Within rev-vdW-DF2//r2SCAN+rVV10, the reaction Mo(CO)6 → Mo(CO)5* + CO at a full inhibitor layer of trimethoxy(propyl)silane (bound by Si(nPr)(OMe)3 + H* → SiC5H13O2* + CH4O; 2.8 per nm²) on amorphous SiO2 surface with an OH density of 4.1 nm⁻² (1.45 nm² cell) (remark: not checked against measurements; from a constrained structure, not a true saddle; one patch of a glass that a learned potential made; the slab has a lower form) is found to have a transition-state energy (relative to the separated reactants) of 3.56 eV, an activation barrier (from the adsorbed state) of 4.01 eV and a shift of the transition-state energy by the inhibitor (inhibited less uninhibited surface, each at its best site) of 3.04 eV.
The reaction TaCl5 → TaCl4* + Cl* at a full inhibitor layer of aniline (bound by aniline → C6H6N* + ½ H2; 2.0 per nm²) on bare (110) face of tungsten (1.48 nm² cell) was studied in rev-vdW-DF2//r2SCAN+rVV10 (remark: not checked against measurements; the inhibitors move aside, over an unknown barrier), where its transition-state energy (relative to the separated reactants) equals -2.14 eV, its activation barrier (from the adsorbed state) equals 0.23 eV and its reaction energy (from the separated reactants to the adsorbed products) equals -3.48 eV.